When LaMgPdAg [R3m] is calculated with r²SCAN, the interband ε2 (3 eV) is 10 and the interband ε2 (5 eV) is 5.0.
When Y2Ni3Ga [P63/mmc] is calculated with r²SCAN, the interband ε2 (3 eV) is 13 and the interband ε2 (5 eV) is 6.9.
We ran r²SCAN on hexagonal BaZn2Ga3 [No. 191] and found that its interband ε2 (3 eV) is 13 and its interband ε2 (5 eV) is 4.1.
When hexagonal LiCu6Al [No. 187] is calculated with r²SCAN, the interband ε2 (3 eV) is 7.0 and the interband ε2 (5 eV) is 6.7.
When tetragonal CeYS2F2 [No. 99] is calculated with r²SCAN, the interband ε2 (3 eV) is 1.1 and the interband ε2 (5 eV) is 4.9.
We ran r²SCAN on orthorhombic Cu2Au3Al2 [No. 71] and found that its interband ε2 (0.5 eV) is 50, its interband ε2 (0.75 eV) is 38, its interband ε2 (1 eV) is 29, its interband ε2 (1.25 eV) is 24, its interband ε2 (1.5 eV) is 19 and its interband ε2 (2 eV) is 20.
We ran r²SCAN on tetragonal PrPtSi [No. 109] and found that its interband ε2 (0.5 eV) is 58, its interband ε2 (0.75 eV) is 51, its interband ε2 (1 eV) is 39, its interband ε2 (1.25 eV) is 23, its interband ε2 (1.5 eV) is 20 and its interband ε2 (2 eV) is 13.
We ran r2SCAN+rVV10 on orthorhombic Ba2BiS3 [No. 71] and found that its interband ε2 (3 eV) is 2.7 and its interband ε2 (5 eV) is 6.5.